compound & system & method & remark & mean length of the stretching bonds [Å] \\
\hline
clean Si(001)-2×1 & band of the Ge-H stretch of GeH bonded to three Si (one mode per cell) at the reacting site after the step SnH4(g) → SnH3* + H* (at neighbouring atoms of two dimers in one row (bare Ge and bare Ge)), 2.4 nm² cell & DFT (PBEsol) & the product may have lower forms & 1.551 \\